{"compound": "TiTa3C", "space_group": "P21/m", "method": "r2SCAN meta-GGA", "density [g/cm³]": 13.16, "energy above competing phases [meV/atom]": 58, "cohesive energy [eV/atom]": 7.62, "states at Fermi level [per eV per atom]": 0.79}
{"compound": "VSr5Sb4", "space_group": "P1", "method": "r2SCAN meta-GGA", "density [g/cm³]": 4.76, "energy above competing phases [meV/atom]": 64, "cohesive energy [eV/atom]": 3.45}
{"compound": "Al3Si", "space_group": "P21/m", "method": "r2SCAN meta-GGA", "density [g/cm³]": 2.53, "energy above competing phases [meV/atom]": 123, "cohesive energy [eV/atom]": 3.74, "states at Fermi level [per eV per atom]": 0.32}
{"compound": "Cu3SrO4", "space_group": "P4/mmm", "method": "r2SCAN+U", "density [g/cm³]": 5.34, "energy above competing phases [meV/atom]": 33}
{"compound": "CuMg2AlTe4", "space_group": "I-42m", "method": "r2SCAN+rVV10", "density [g/cm³]": 4.48, "energy above competing phases [meV/atom]": 26, "cohesive energy [eV/atom]": 3.38}
{"compound": "molybdenum trisulphide", "space_group": "Pc", "method": "r2SCAN+rVV10", "density [g/cm³]": 4.01, "energy above competing phases [meV/atom]": 20, "cohesive energy [eV/atom]": 4.53}
{"compound": "PdHf5Ca", "space_group": "Pmma", "method": "r2SCAN meta-GGA", "density [g/cm³]": 11.12, "energy above competing phases [meV/atom]": 58, "cohesive energy [eV/atom]": 5.60, "states at Fermi level [per eV per atom]": 0.60}
{"compound": "vanadium phosphide", "space_group": "I41md", "experimental value": "VP (hexagonal, P63/mmc): density 5 g/cm³ (theoretical density)", "method": "r2SCAN+rVV10", "density [g/cm³]": 5.20, "cohesive energy [eV/atom]": 5.15, "states at Fermi level [per eV per atom]": 0.126}
{"compound": "PdTe4", "space_group": "C2", "method": "r2SCAN+rVV10", "density [g/cm³]": 7.49, "energy above competing phases [meV/atom]": 26, "cohesive energy [eV/atom]": 3.08, "states at Fermi level [per eV per atom]": 0.30}
{"compound": "MoHf3N6", "space_group": "P21/m", "method": "r2SCAN meta-GGA", "density [g/cm³]": 9.47, "energy above competing phases [meV/atom]": 33, "cohesive energy [eV/atom]": 6.76}
{"compound": "lithium manganate", "space_group": "Pnma", "experimental value": "LiMn2O4 (Fd-3m): density 4.31 g/cm³", "method": "r2SCAN+U", "density [g/cm³]": 4.49, "energy above competing phases [meV/atom]": 52}
{"compound": "Sc3BiO6", "space_group": "P21/m", "method": "r2SCAN+rVV10", "density [g/cm³]": 5.77, "energy above competing phases [meV/atom]": 82, "cohesive energy [eV/atom]": 6.42}
{"compound": "MnNi2Bi", "space_group": "P4/mmm", "method": "r2SCAN+rVV10", "density [g/cm³]": 10.75, "energy above competing phases [meV/atom]": 284, "cohesive energy [eV/atom]": 3.85, "states at Fermi level [per eV per atom]": 0.71}
{"compound": "Si3B10C", "space_group": "Cm", "method": "r2SCAN meta-GGA", "density [g/cm³]": 2.52, "energy above competing phases [meV/atom]": 109, "cohesive energy [eV/atom]": 5.93}
{"compound": "YF3", "space_group": "Cmcm", "experimental value": "YF3 (Pnma): density 5.07 g/cm³, cohesive energy 6.14 eV per atom (heats of formation)", "method": "r2SCAN+rVV10", "density [g/cm³]": 5.13, "energy above competing phases [meV/atom]": 27, "cohesive energy [eV/atom]": 6.27}
{"compound": "YBiS3", "space_group": "P21/m", "system": "no spin", "method": "r2SCAN+rVV10", "density [g/cm³]": 5.50, "cohesive energy [eV/atom]": 4.61}
{"compound": "AuYF6", "space_group": "P4/mnc", "method": "r2SCAN meta-GGA", "density [g/cm³]": 5.72, "energy above competing phases [meV/atom]": 15, "cohesive energy [eV/atom]": 4.42}
{"compound": "Ti2GeO5", "space_group": "Imma", "method": "r2SCAN+U", "density [g/cm³]": 4.25, "energy above competing phases [meV/atom]": 90, "states at Fermi level [per eV per atom]": 0.03}
{"compound": "AuAlTeO6", "space_group": "P2/m", "system": "no spin", "method": "r2SCAN meta-GGA", "density [g/cm³]": 6.46, "cohesive energy [eV/atom]": 4.30}
{"compound": "Cu3IrO5", "space_group": "P21/c", "method": "r2SCAN meta-GGA", "density [g/cm³]": 8.25, "energy above competing phases [meV/atom]": 117, "cohesive energy [eV/atom]": 4.38}
{"compound": "Ti2CO2", "space_group": "Cm", "method": "r2SCAN+rVV10", "density [g/cm³]": 4.27, "cohesive energy [eV/atom]": 6.91, "states at Fermi level [per eV per atom]": 0.118}
{"compound": "Mg3B2N4", "space_group": "I213", "method": "r2SCAN meta-GGA", "density [g/cm³]": 2.20, "energy above competing phases [meV/atom]": 117, "cohesive energy [eV/atom]": 5.08}
{"compound": "Hf2GeAs3", "space_group": "P-4m2", "method": "r2SCAN+rVV10", "density [g/cm³]": 9.84, "cohesive energy [eV/atom]": 5.26, "states at Fermi level [per eV per atom]": 0.308}
{"compound": "SrW5Ge3", "space_group": "P-3m1", "method": "r2SCAN meta-GGA", "density [g/cm³]": 11.68, "energy above competing phases [meV/atom]": 116, "cohesive energy [eV/atom]": 5.99, "states at Fermi level [per eV per atom]": 0.41}
{"compound": "CoGaGe2", "space_group": "P3m1", "method": "r2SCAN meta-GGA", "density [g/cm³]": 7.18, "energy above competing phases [meV/atom]": 58, "cohesive energy [eV/atom]": 3.88, "states at Fermi level [per eV per atom]": 0.30}
{"compound": "TiBaCs2S5", "space_group": "P21", "method": "rev-vdW-DF2", "density [g/cm³]": 3.97, "energy above competing phases [meV/atom]": 21}
{"compound": "Hf2ScN", "space_group": "P3m1", "method": "r2SCAN meta-GGA", "density [g/cm³]": 10.23, "energy above competing phases [meV/atom]": 14, "cohesive energy [eV/atom]": 6.47, "states at Fermi level [per eV per atom]": 0.35}
{"compound": "Sr2GeO3", "space_group": "P1", "method": "r2SCAN meta-GGA", "density [g/cm³]": 4.71, "energy above competing phases [meV/atom]": 136, "cohesive energy [eV/atom]": 5.12}
{"compound": "Be2LiBO4", "space_group": "I-42m", "method": "r2SCAN meta-GGA", "density [g/cm³]": 2.99, "cohesive energy [eV/atom]": 6.08}
{"compound": "Cd3TeO5", "space_group": "P21/c", "method": "r2SCAN+rVV10", "density [g/cm³]": 7.09, "energy above competing phases [meV/atom]": 101, "cohesive energy [eV/atom]": 3.52}
{"compound": "CuFeInO4", "space_group": "P21/m", "method": "r2SCAN+U", "density [g/cm³]": 6.04}
{"compound": "Ni6Ba5KO18", "space_group": "P-62m", "method": "r2SCAN meta-GGA", "density [g/cm³]": 5.71, "energy above competing phases [meV/atom]": 26, "cohesive energy [eV/atom]": 4.81, "states at Fermi level [per eV per atom]": 0.35}